First-principles data

Trimethylaluminium adsorbed on a full inhibitor layer of (dimethylamino)trimethylsilane (bound by SiMe3(NMe2) → SiC5H14N* + ½ H2; 2.0 per nm²) on bare W(110) slab (1.48 nm² cell) was studied in transition-state theory on rev-vdW-DF2//r2SCAN+rVV10 (remark: not checked against measurements; with estimated vibrations), where its Arrhenius activation energy of molecular desorption at 250 °C equals 0.32 eV, its lg(k_des/s⁻¹), molecular desorption, T = 150 °C equals 12.0 and its lg(k_des/s⁻¹), molecular desorption, T = 250 °C equals 12.8. Within LAK on r2SCAN geometries, an O atom (bonded to 2 In, 1 Ga and 1 Zn at 1.88 to 2.31 Å) in amorphous oxide with a metal composition of In:Ga:Zn = 2:1:1 (defect-free, quenched sample 6) (remark: such values missed their lab check; a learned potential made the glass) is found to have a ¹⁷O QCC (C_Q) of 2.43 MHz. Within HSE06 on r2SCAN geometries, an O atom (bonded to 1 In and 2 Ga; 3.60 Å from the defect) at an O vacancy (charge +2; the missing O was bonded to 2 Ga and 2 Zn; nearest metals Ga at 2.1 Å, Zn at 2.2 Å, Zn at 2.3 Å, Ga at 2.3 Å and In at 3.4 Å) in amorphous InGaZnO4 (cooled at 3 K/ps) (remark: such values missed their lab check; a learned potential made the glass) is found to have a ¹⁷O QCC (C_Q) of 5.33 MHz. the gas-phase ligand exchange Pt(CH3)3Cp + AlH3 → PtH(CH3)3 + AlH2Cp was studied in PBE0-D3(BJ)//ωB97X-D3(BJ) (remark: not checked against measurements; one step's saddle wasn't found in DFT), where its relative enthalpy ΔH of the singlet TS in step 1 of 2 at 298 K (separated reactants as zero) equals -2.1 kJ mol⁻¹.